Computed values

## Hg2SSn2Te3 in Pmmm
AM05 results
ΔEf: -0.2 eV atom⁻¹

## Co5Cu in C2/m
LDA results
remark: doubtful: it includes the strain energy of another functional's geometry
ΔEf: 0.1 eV atom⁻¹